First-principles data

Calculations on TiNbVN3 (space group P3m1, no. 156) (biaxially strained by -1.6% in the (11-20) plane) with PBE yield a strain normal to the (11-20) plane of 0.929 %.

Calculations on AgInAsI (space group R3m) (-4.5% biaxial strain in the (11-20) plane) with LDA yield a strain normal to the (11-20) plane of 4.658 %.

Calculations on Sn2S3Se (space group P3m1, no. 156) (biaxially strained by -1.5% in the (11-20) plane) with PBE+D3(BJ) yield a strain normal to the (11-20) plane of 0.599 %.

Calculations on hexagonal NiSe (space group P63/mmc) (+2% biaxial strain in the (11-20) plane) with LDA yield a strain normal to the (11-20) plane of -2.389 %.

With PBE, we obtain for NbCrCN (space group P3m1, no. 156) (biaxially strained by +1% in the (11-20) plane) a strain normal to the (11-20) plane of -0.651 %.

Calculations on Au3InSn4 (space group P-3m1, no. 164) (biaxially strained by -1.5% in the (11-20) plane) with PBEsol yield a strain normal to the (11-20) plane of 1.931 %.

With PBE, we obtain for GeSi4C4Sn (space group P3m1) (+0.8% biaxial strain in the (11-20) plane) a strain normal to the (11-20) plane of -0.388 %.

Calculations on In2AlP3 (space group P3m1, no. 156) (biaxially strained by +2% in the (11-20) plane) with PBE yield a strain normal to the (11-20) plane of -1.185 %.

Calculations on Li2TaSbO6 (space group R3) (+1.2% biaxial strain in the (11-20) plane) with PBEsol yield a strain normal to the (11-20) plane of -0.678 %.

Calculations on wurtzite GaN (biaxially strained by +2.4% in the (11-20) plane) with PBEsol yield a strain normal to the (11-20) plane of -1.337 %.

Calculations on HfVPtSe6 (space group P3m1, no. 156) (biaxially strained by -1% in the (11-20) plane) with PBE+D3(BJ) yield a strain normal to the (11-20) plane of 0.616 %.

With PBEsol, we obtain for HgZnSeTe (space group P3m1) (+3% biaxial strain in the (11-20) plane) a strain normal to the (11-20) plane of -2.598 %.

With r²SCAN, we obtain for Cd5HgS3Te3 (space group P3m1) (-1% biaxial strain in the (11-20) plane) a strain normal to the (11-20) plane of 1.171 %.

Calculations on WReS2Se2 (space group P-6m2, no. 187) (biaxially strained by -1.6% in the (11-20) plane) with PBE+D3(BJ) yield a strain normal to the (11-20) plane of 0.421 %.

Calculations on hexagonal diamond Sn (space group P63/mmc) (-3% biaxial strain in the (11-20) plane) with PBEsol yield a strain normal to the (11-20) plane of 2.370 %.

Calculations on wurtzite ZnS (space group P63mc, no. 186) (biaxially strained by -2.4% in the (11-20) plane) with PBE yield a strain normal to the (11-20) plane of 2.099 %.

Calculations on B2NP (space group R3m, no. 160) (biaxially strained by -0.8% in the (11-20) plane) with PBEsol yield a strain normal to the (11-20) plane of 0.314 %.

Calculations on NiAg (space group R-3m, no. 166) (biaxially strained by +1% in the (11-20) plane) with PBE yield a strain normal to the (11-20) plane of -0.792 %.

Calculations on CoZnTe2 (space group P3m1) (+1.5% biaxial strain in the (11-20) plane) with PBE yield a strain normal to the (11-20) plane of -1.381 %.

Calculations on Ga3NPAs (space group P3m1, no. 156) (biaxially strained by +3.6% in the (11-20) plane) with PBEsol yield a strain normal to the (11-20) plane of -2.639 %.

Calculations on TaNbCN (space group P-6, no. 174) (biaxially strained by +0.75% in the (11-20) plane) with PBE yield a strain normal to the (11-20) plane of -0.591 %.

Calculations on MgB2TiO6 (space group R-3, no. 148) (biaxially strained by -0.8% in the (11-20) plane) with PBE yield a strain normal to the (11-20) plane of 0.399 %.

Calculations on ZrWMo2N4 (space group P-3m1, no. 164) (biaxially strained by -0.5% in the (11-20) plane) with PBE yield a strain normal to the (11-20) plane of 0.376 %.

Calculations on In3GaN3As (space group P3m1) (-1% biaxial strain in the (11-20) plane) with PBEsol yield a strain normal to the (11-20) plane of 1.031 %.